First-principles data

CaTaNO₂ in No. 140 | DFT-PBEsol | bulk modulus: 196 GPa
GeSi₆C₇ in No. 160 | DFT-PBEsol | bulk modulus: 217 GPa
SrLaBiS in No. 160 | SevenNet-0 (machine-learned potential) | bulk modulus: 46 GPa
InGa₃Sb₄ in No. 25 | PET-OMat-S (machine-learned potential) | bulk modulus: 41 GPa
Cd₂Zn₃Te₅ in No. 160 | PET-OMAD-S (machine-learned potential) | bulk modulus: 44 GPa
FrCs₂I₂Br in No. 8 | PET-MAD-S 1.6 (machine-learned potential) | bulk modulus: 8 GPa
Pt2NiCuAl2 in R3m | DFT-PBEsol | bulk modulus: 149 GPa
Cd₃STeSe in No. 8 | Stillinger-Weber (force field) | bulk modulus: 51 GPa
cubic caesium cadmium chloride in No. 221 | PET-OMAD-S (machine-learned potential) | bulk modulus: 33 GPa
YAgSe₂ in No. 156 | DFT-PBEsol | bulk modulus: 63 GPa
NaCuS in P63/mmc | PET-OMAD-S (machine-learned potential) | bulk modulus: 48 GPa
Au₂AlAsS₄ in No. 1 | DFT-r2SCAN (remark: doubtful: it relaxed to a cell whose proportions differ from the given one's by over 8%) | bulk modulus: 20 GPa
Ba₂AgAs in No. 225 | DFT-PBEsol | bulk modulus: 37 GPa
Cd₃Hg₂ZnS₆ in No. 156 | DFT-PBEsol | bulk modulus: 62 GPa
Al4Se3SCl4 in P3m1 | PET-OMAD-S+D3(BJ) (machine-learned potential) | bulk modulus: 27 GPa
In₃Ga₂AlP₆ in No. 115 | PET-OMat-S (machine-learned potential) | bulk modulus: 68 GPa